Simulation summary

Crystal, Symmetry, Method, Remark, Result
Sr2YAgSe4, P2/m, r2SCAN+rVV10, -, average net Bader charge per Ag atom 0.41 e; average net Bader charge per Sr atom 1.49 e; average net Bader charge per Y atom 1.98 e; average net Bader charge per Se atom -1.34 e
AmTaO2N, Ama2, DFT (r2SCAN), -, ρ × λ (worst axis) 364 ×10⁻¹⁶ Ω m²
PtGe2Te2Se2, C2/m, r2SCAN+rVV10, -, effective mass of electrons in the layer plane 0.11 m0; electron density-of-states effective mass 0.12 m0; conduction band effective density of states Nc at 300 K 1e+18 cm^-3; energy separation to the next conduction band 1.29 eV; hole eff. mass 0.39 m0; effective hole mass in the layer plane 0.34 m0
Sc6Ru5Ge, Immm, DFT (r2SCAN), -, Vzz(Ge) 2.03 ×10²¹ V/m²; EFG asymmetry parameter η at the Ge site 0.40; magnitude of e²qQ/h at the Ge site 9.61 MHz; highest-frequency Ge NQR line 1.58 MHz
Mg2ZnO3, Cc, r2SCAN shifted to the HSE06 gap, -, zero-frequency electronic refractive index 1.73; optical permittivity ε_opt 2.99; n(589 nm) 1.76; double refraction at long wavelengths 0.002; birefringence at 589 nm 0.003; Abbe number (νd) 33
Ca3Rh2Zn, R-3c, DFT (r2SCAN), -, shortest Rh–Zn bond length 2.41 Å; shortest Ca–Rh bond length 2.93 Å
PbCo(SeO4)2, C2/m, r2SCAN+U shifted to the HSE06 gap, -, threshold energy for direct absorption of 1 per micrometer 4.61 eV; theoretical offset of the absorption onset above the band gap 0.29 eV; threshold energy for direct absorption of 10 per micrometer 5.27 eV; coefficient of direct absorption for 589 nm light 0.00 per μm; limiting efficiency of a 0.5-micrometre-thick solar cell based on the direct absorption spectrum 0.0 %
ScTi3Fe8, R3m, DFT (r2SCAN), -, shear modulus 85.6 GPa; Young's modulus 213 GPa; Poisson's coefficient ν 0.24; mass density 6.45 g/cc; bulk modulus of elasticity 137 GPa; universal anisotropy factor AU 0.15
C6H15F4NS, P-1, r2SCAN + SOC, -, spin splitting ΔEVB 0.00 meV; linear-in-k valence-band spin-splitting parameter 0.00 eV Å; SOC-induced conduction-band spin splitting 0.00 meV; CB spin-splitting coefficient α 0.00 eV Å
Ba2GaGe, P21/m, DFT (r2SCAN), "metallic, and in good metals electrons carry most of the heat", K/G 1.53; longitudinal wave velocity 3.26 km s⁻¹; transverse sound velocity 1.93 km s⁻¹; mean sound speed 2.14 km s⁻¹; characteristic Debye temperature Θ 196 K; minimum phonon thermal conductivity 0.37 W/mK
MgGa8Al2, P-1, DFT (r2SCAN), -, g(EF) 0.35 per eV per atom
Cu7Ag, Pmmm, DFT (r2SCAN), -, formation energy from the elements 0.05 eV per atom